formula  space group  theory  result
Rh1 Si3 Th2  Imm2, #44  r2SCAN  density 8.77 g/cm³; energy above competing phases 34 meV/atom; cohesive energy 6.19 eV/atom; states at Fermi level 0.43 per eV per atom
Ru1 Sc1 Si1  P6̄2m, #189  r2SCAN, for the best-conducting or the mean polarisation  energy of the lowest plasmon for the best-conducting or the mean polarisation 19.53 eV
BaSrCu4O4  I-4m2  r2SCAN  calculated band gap 1.9 eV
NaNbS3  Pna21  r2SCAN  electronic permittivity by r2SCAN 12.58